Calculated properties

## trigonal Ba1 Fe1 O6 Sb1 [P312], spins ferromagnetic
DFT-PBEsol results
total magnetic moment per atom: 0.33 μB per atom

## tetragonal Co2 Fe2 Ga1 Ir2 Si1 [P-4m2]
HSE03 results
total magnetic moment per atom: 1.35 μB per atom

## rhombohedral Fe2 O6 Pb1 Zr1 [R32]
DFT-r2SCAN results
total magnetic moment per atom: 1.00 μB per atom

## Sc5TiZn6 [Immm]
DFT-r2SCAN results
total magnetic moment per atom: 0.15 μB per atom

## trigonal I6 Nb1 V1 [P-31m]
DFT-r2SCAN results
total magnetic moment per atom: 0.25 μB per atom

## cubic Al3 Fe5 [Im-3m], +2% biaxial strain in the (001) plane
DFT (LDA) results
total magnetic moment per atom: 0.53 μB per atom

## monoclinic Ag1 Bi1 Cu1 F8 [Cm], -2.25% uniaxial strain along [100], other dimensions held
DFT-r2SCAN results
total magnetic moment per atom: 0.09 μB per atom

## monoclinic Cr1 Mn1 Se4 [C2/m]
DFT-PBEsol results
total magnetic moment per atom: 0.87 μB per atom